First-principles data

According to PBE0, a Ta(Zr)-V(Zr) pair in monoclinic O2Zr (remark: the host may rearrange around Ta_Zr–v_Zr(+1); the host may rearrange around v_Zr(0); v_Zr can rearrange into a lower defect) has a complex binding energy (Ta(Zr)^+ + V(Zr)^0 -> (Ta(Zr)–V(Zr))^+, energy cost of separating the pair) of 0.22 eV.

At the DFT-r2SCAN level, the Ir2RhY4(10-11) surface (space group R-3m, #166) (outermost layer Y, subsurface Ir, Y and Rh) shows an electron work function of 2.77 eV.

At the r2SCAN with HSE06 band edges level, the point defect Ce(Lu) in monoclinic fergusonite LuNbO4 (remark: further charges may be stable) shows a (+/0) defect level above the top of the valence band of 3.20 eV and a (+/0) defect level below the bottom of the conduction band of 2.02 eV.

According to DFT-r2SCAN, ordered In0.25Ga0.75N (space group Cm, #8) has a Ga–N nearest-neighbor distance of 1.92 angstrom and an In–N nearest-neighbor distance of 2.09 angstrom.